crystal, symmetry, case, method, remark, result, expt.
Co3 Fe1 Ni3 Pd2, P31m, -, PET-OMat-S (machine-learned potential), -, G_Hill 90.08 GPa; Hill Young's modulus EH 235.3 GPa; max. Γ phonon freq. (computed cell) 272.3 1/cm; formation energy referenced to the P3m1 phases of FeCoNi and PdCoNi -23.01 meV/atom, -
stishovite (SiO2), P42/mnm, "(110) surface, 5.9 Å film", PBE+D3(BJ), -, E_vac − E_VBM 8.10 eV, SiO2 (amorphous): ionisation energy = 9.4 eV
fcc Co, -, "(001) slab, 15.6 Å film", DFT (LDA), -, "near-Fermi-level density of states (DOS, window half-width ≈ 0.2 eV) 1.254 states/eV per atom; spin polarisation in the vicinity of the Fermi level -68.53 %; maximum spin magnetic moment on a single atom 1.780 μ_B", -
La1 Ni1 Si1, I4₁md, "(110) slab, 7.4 Å film", PW91, doubtful: it includes the strain energy of another functional's geometry, E_surf 1.29 J m⁻², -
Hg1 S2 Zn1, P3m1, "(112̄0) slab, 3.9 Å film", DFT-PBE, -, calculated band-gap energy 2.25 eV, -
bcc Ta, -, "neutral Ta self-interstitial (Taᵢ), 32-atom cell, from the pure elements", MACE-MPA-0 (machine-learned potential), -, formation energy 6.90 eV, -
Au2 Cu1, P3̄m1, "(0001) slab, 6.7 Å film", WC, doubtful, "near-Fermi-level density of states (DOS, window half-width ≈ 0.2 eV) 0.332 states/eV per atom", -
Al6 In1, C2/m, "(100) slab, 14.2 Å film", DFT-PBE, -, work function 3.80 eV, -